Simulation summary

Crystal	Space group	Theory	Theoretical bandgap energy [eV]	expt.
F1 Li1	#187	HSE06	11.50	F1 Li1 (Fm-3m): band gap = 13.7 eV (single crystal, optical absorption)
LiLuO2	C2/c	r2SCAN	4.82	-
B4 Fe3 La1 O12	#155	r2SCAN+U	2.61	-
Br4 Cs1 Fe1	#88	r2SCAN+rVV10	1.98	-
GeP2H2	Fdd2	HSE06	2.28	-
P2 Se6 Tl1 Y1	#4	HSEsol	2.09	-
Be1 N2 Zr1	#62	r2SCAN	2.38	-
BaLa2S4	Pnma	HSE06	2.76	-
TaOF3	I-4	r2SCAN	5.09	-
Co1 H5 Sr2	#129	DD-r2SCANH with spin-orbit coupling	1.07	-
K2 La1 Nb1 O6	#113	HSE06	5.05	-
K1 Na1 O1	#98	r2SCAN	0.39	-
Br12 Co3 Ru2	#157	r2SCAN+U	0.00	-
NaBeAs	P63/mmc	HSE06	2.00	-
AlRh(BO3)2	R-3	DD-r2SCANH with spin-orbit coupling	5.08	-
Cr1 Na1 P2 S6	#13	PBE	1.70	-